crystal; space group; theory; result
ScVCu4Zn2; P4/mmm; r2SCAN; "Sc 3d partial density of states at the Fermi level per eV per Sc atom 0.76; V 3d partial density of states at the Fermi level per eV per V atom 0.54; Cu 3d partial density of states at the Fermi level per eV per Cu atom 0.074; Zn 3d partial density of states at the Fermi level per eV per Zn atom 0.006"
MgAu4Al2; P63/mmc; r2SCAN; "Au 5d partial density of states at the Fermi level per eV per Au atom 0.050; Al 3p partial density of states at the Fermi level per eV per Al atom 0.21"
Sc3Ni4Sn2; P-3m1; r2SCAN; "Sc 3d partial density of states at the Fermi level per eV per Sc atom 0.59; Ni 3d partial density of states at the Fermi level per eV per Ni atom 0.68; Sn 5s partial density of states at the Fermi level per eV per Sn atom 0.022; Sn 5p partial density of states at the Fermi level per eV per Sn atom 0.45"
Pt4CuZn8; Pmm2; r2SCAN; "Pt 5d partial density of states at the Fermi level per eV per Pt atom 0.17; Cu 3d partial density of states at the Fermi level per eV per Cu atom 0.069; Zn 3d partial density of states at the Fermi level per eV per Zn atom 0.006"